PdNi3Si4 in Pm
functional: GGA-PBEsol
mean distance between the Si site and its first-shell neighbors: 2.414 angstrom